First-principles data

| formula | case | functional | remark | initial-state O 1s core-level binding energy shift relative to the O average in the defect-free film [eV] | initial-state chemical shift of the O 1s XPS binding energy from the same atom's defect-free value [eV] |
|---|---|---|---|---|---|
| low-density amorphous InGaZnO4 (5.24 g/cm³) | O atom (bonded to 2 Ga and 1 Zn; 3.75 Å from the defect) at interstitial H (charge -1; as H on metal; nearest metals In at 1.7 Å, Ga at 3.1 Å, Ga at 3.5 Å, Zn at 3.7 Å and Ga at 3.7 Å) | r2SCAN | not checked against measurements; a learned potential made the glass; usually not the lowest form at this charge; without the cell's charged background, about 0.2 eV higher per unit of positive charge; with the core hole its sign may differ | -0.34 | 0.03 |
| amorphous In-Ga-Zn oxide (In:Ga:Zn = 2:1:1) | O atom (bonded to 1 In and 2 Ga; 3.81 Å from the defect) at an O vacancy holding two H (charge +2; as one H on metal and a hydroxyl; the missing O was bonded to 2 Ga and 1 Zn; nearest metals Ga at 1.8 Å, Ga at 1.9 Å, Zn at 2.1 Å, Ga at 2.5 Å and Ga at 3.7 Å) | r2SCAN | not checked against measurements; a learned potential made the glass; without the cell's charged background, about 0.2 eV higher per unit of positive charge; with the core hole its sign may differ | 0.46 | 0.24 |